First-principles data

## tungsten disulfide (Pa-3)
r2SCAN+rVV10 results
density of states within about 0.4 eV of the Fermi level: 0.991 states/eV per atom
shear modulus (Hill average): 64.69 GPa
Young's modulus (Hill average): 171.2 GPa
energy relative to the trigonal prismatic (2H) structure: 694.5 meV/atom
Poisson's ratio (Hill average): 0.323
longitudinal speed of sound in a polycrystal: 5.537 km/s
experiment: WS2 (P63/mmc): Young's modulus = 302.4 GPa (monolayer)

## Mg4SSe2Te (Ama2)
LDA results
calculated band gap: 1.8 eV

## intermetallic Ta3NbRu3Co (Amm2)
PBEsol results
density of states within about 0.2 eV of the Fermi level: 0.925 states/eV per atom

## Pb5HgSe3Te3 (P3m1)
MACE-MPA-0 (machine-learned potential) results
formation energy: -0.4 eV/atom

## Sr3Pb2O7 (strontium lead oxide) (I4/mmm)
PBEsol results
remark: doubtful: two programs disagree under PBEsol
hole mass (harmonic mean over directions): 1.033 m_e

## MgCd5SeTe5 (P3m1)
PBEsol results
hole mass (harmonic mean over directions): 0.181 m_e

## intermetallic SmPt2Zn2 (P4/mmm)
HSE06 results
remark: doubtful: the run may have ended in a false, metastable or unconverged electronic or spin state
density of states within about 0.2 eV of the Fermi level: 0.377 states/eV per atom
spin polarisation near the Fermi level: 3.12 %

## Cs2NaYbCl6 (Fm-3m)
r2SCAN results
mean electron effective mass: 1.21 m_e